Q: What does PET-OMat-S (machine-learned potential) give for ordered Sb2Se0.75Te0.25 (P3m1, No. 156) (-1.2% isotropic strain within the (0001) plane)?
A: The E(ε) − E(0) is 1.928 meV/atom and the ⟨σ_∥⟩ (tension positive) is -0.857 GPa.

Q: What does PET-OMAD-S (machine-learned potential) give for K2PdC2 (P-3m1) (-1.5% biaxial strain in the (10-10) plane)?
A: The E(ε) − E(0) is 5.513 meV/atom and the ⟨σ_∥⟩ (tension positive) is -2.466 GPa.

Task: estimate the PET-MAD-S 1.6+D3(BJ) (machine-learned potential) result for Sc4InAl2GaN8 (P2/m, No. 10) (uniaxial strain ε = +2% along [010]).
Answer: E(ε) − E(0) 4.929 meV/atom and applied uniaxial stress (σ > 0 for tension) 7.615 GPa

Task: estimate the MACE-MPA-0 (machine-learned potential) result for Ba2TiSnO6 (Pmm2, No. 25) (+1.5% isotropic strain within the (001) plane).
Answer: E(ε) − E(0) 5.198 meV/atom and ⟨σ_∥⟩ (tension positive) 3.853 GPa

Q: What does PET-MAD-S 1.6 (machine-learned potential) give for ZnSnPAs (I2_12_12_1, No. 24) (-2% isotropic strain within the (001) plane)?
A: The E(ε) − E(0) is 5.431 meV/atom and the ⟨σ_∥⟩ (tension positive) is -1.902 GPa.

Q: What does SevenNet-0 (machine-learned potential) give for HfVTi2O8 (Cmmm, No. 65) (+1.6% [100] uniaxial strain, lateral dimensions fixed)?
A: The E(ε) − E(0) is 3.400 meV/atom and the applied uniaxial stress (σ > 0 for tension) is 5.943 GPa.

Q: What does rigid-ion Morse (force field) give for TiSiO4 (P2, No. 3) (uniaxial strain ε = -1.5% along [001])?
A: The E(ε) − E(0) is 0.695 meV/atom and the applied uniaxial stress (σ > 0 for tension) is -0.904 GPa.

Task: estimate the PET-OMat-S+D3(BJ) (machine-learned potential) result for Li2TaNbO6 (I4mm, No. 107) (+1.5% isotropic strain within the (001) plane).
Answer: E(ε) − E(0) 4.390 meV/atom and ⟨σ_∥⟩ (tension positive) 3.593 GPa